Calculations on Nb substituting for Ti in Ti6Rh7Al16 [Fm-3m] (1 in 6) with HSE06 yield a DOS near EF (about ±0.4 eV) of 0.295 states/eV per atom.
Calculations on AlCoNb [No. 38] with r²SCAN yield a DOS near EF (about ±0.4 eV) of 0.882 states/eV per atom.
Calculations on Al6PdSr2Zn [No. 148] with r2SCAN+SOC yield a DOS near EF (about ±0.4 eV) of 0.255 states/eV per atom.
With PBEsol, we obtain for Co4FeNi7 [No. 2] a DOS near EF (about ±0.4 eV) of 1.102 states/eV per atom, a spin polarization around the Fermi energy of -61.45 %, a Voigt–Reuss–Hill shear modulus of 114.8 GPa, an isotropic Young's modulus in the Voigt–Reuss–Hill (VRH) scheme of 295.7 GPa, a highest spin magnetic moment among all atomic sites of 2.689 Bohr magnetons and a Poisson's ratio (Hill) of 0.287.
Calculations on Zn substituting for Ni (site 3 of 4) in CaY3Ni8 [Cm] (1 in 24) with r²SCAN yield a DOS near EF (about ±0.4 eV) of 0.693 states/eV per atom.
Calculations on AuPd8Zn2 [No. 71] with PBEsol yield a DOS near EF (about ±0.4 eV) of 0.949 states/eV per atom.
Calculations on V substituting for Mo (site 4 of 5) in Ta2WMo5N8 [P3m1] (20% V) with r2SCAN+SOC yield a DOS near EF (about ±0.4 eV) of 0.330 states/eV per atom.
Calculations on a neutral Ta vacancy (14-fold site) in Ta7Ir [Pm-3] (32-atom cell) with r2SCAN+SOC yield a DOS near EF (about ±0.4 eV) of 0.826 states/eV per atom.
With PBEsol, we obtain for the Al(Sn) defect (site 1 of 3) in LaPtSn2 [No. 11] (site fraction 1/16) a DOS near EF (about ±0.4 eV) of 0.387 states/eV per atom.
With vdW-DF-C09, we obtain for the neutral Ru(Rh) defect in Rh4Ru [No. 12] (supercell size: 30 atoms) a DOS near EF (about ±0.4 eV) of 1.210 states/eV per atom.
With LDA, we obtain for Cr16Si2Al9 [Imm2] (middle pair) a DOS near EF (about ±0.4 eV) of 0.786 states/eV per atom.
With PBEsol, we obtain for the Co(Au) defect in AuCr4GaS8 [No. 216] (site fraction 1/4) (remark: not the ground state) a DOS near EF (about ±0.4 eV) of 0.253 states/eV per atom, a net spin magnetic moment per cell of 49.94 Bohr magnetons and a highest spin magnetic moment among all atomic sites of 2.733 Bohr magnetons.
With r²SCAN, we obtain for the Ag(In) defect in InRh7 [No. 225] (site fraction 1/4) a DOS near EF (about ±0.4 eV) of 1.098 states/eV per atom.
With PBEsol, we obtain for a neutral Np vacancy in NpS [Pm-3m] (32-atom cell) a DOS near EF (about ±0.4 eV) of 2.295 states/eV per atom, a spin polarization around the Fermi energy of 83.34 %, a net spin magnetic moment per cell of 67.05 Bohr magnetons and a highest spin magnetic moment among all atomic sites of 3.744 Bohr magnetons.
Calculations on the Ge(Si) defect (5-fold site) in Au4Si3Sr2Zn [No. 21] (site fraction 1/9) with PBEsol yield a DOS near EF (about ±0.4 eV) of 0.389 states/eV per atom.
With r²SCAN, we obtain for the Mg(Zn) defect in BaP3Zn3 [No. 223] (site fraction 1/12) a DOS near EF (about ±0.4 eV) of 0.182 states/eV per atom.
With r²SCAN, we obtain for SbSn4Sr3 [No. 140] a DOS near EF (about ±0.4 eV) of 0.475 states/eV per atom.
Calculations on Ba2Cu4Zn5 [No. 12] with optPBE-vdW yield a DOS near EF (about ±0.4 eV) of 0.455 states/eV per atom.
Calculations on C2Ge2Si3Sn [No. 156] with PBEsol yield a DOS near EF (about ±0.4 eV) of 0.129 states/eV per atom.
With rev-vdW-DF2, we obtain for the Hf(Zr) defect (3-fold site) in N2WZr [No. 174] (with 16.7% hafnium) a DOS near EF (about ±0.4 eV) of 0.169 states/eV per atom.
Calculations on Zr2Ta2WC5 [C2/m] with HSE06 yield a DOS near EF (about ±0.4 eV) of 0.218 states/eV per atom.
Calculations on BiN2Sc4Sn [No. 187] with MS-B86bl yield a DOS near EF (about ±0.4 eV) of 0.439 states/eV per atom.
With PBEsol, we obtain for the Sc(Y) defect in AuIn3Ni2Y3 [No. 157] (site fraction 1/9) a DOS near EF (about ±0.4 eV) of 0.626 states/eV per atom.
With HSE06, we obtain for the Ni(Pd) defect in Pd3Pt5 [No. 166] (site fraction 1/12) a DOS near EF (about ±0.4 eV) of 0.635 states/eV per atom, a spin polarization around the Fermi energy of -53.07 % and a highest spin magnetic moment among all atomic sites of 1.488 Bohr magnetons.
With r2SCAN+D3(BJ), we obtain for Nb2S7TeW2 [No. 156] a DOS near EF (about ±0.4 eV) of 0.431 states/eV per atom.
Calculations on BaCaInZn [No. 216] with SOGGA yield a DOS near EF (about ±0.4 eV) of 0.754 states/eV per atom.
With TASK, we obtain for Fe13Si2 [No. 12] a DOS near EF (about ±0.4 eV) of 0.527 states/eV per atom, a spin polarization around the Fermi energy of -40.77 % and a highest spin magnetic moment among all atomic sites of 2.640 Bohr magnetons.
Calculations on the B(C) defect (site 6 of 6) in Al2C6HfNb7 [No. 156] (with 4.17% boron) with rMS-RPBEl yield a DOS near EF (about ±0.4 eV) of 0.231 states/eV per atom.
With PBEsol, we obtain for AlAu3Ga4Y2 [No. 21] a DOS near EF (about ±0.4 eV) of 0.370 states/eV per atom.
With r2SCAN+SOC, we obtain for Se substituting for As in GaAlNAs [P2221] (1 in 8) a DOS near EF (about ±0.4 eV) of 0.067 states/eV per atom.
With HSE06, we obtain for In4NiPd [No. 69] a DOS near EF (about ±0.4 eV) of 0.346 states/eV per atom.
Calculations on the Ga(Sn) defect in Pt2Se8SnTi [No. 156] (site fraction 1/4) with HSE06+D3(BJ) yield a DOS near EF (about ±0.4 eV) of 0.137 states/eV per atom.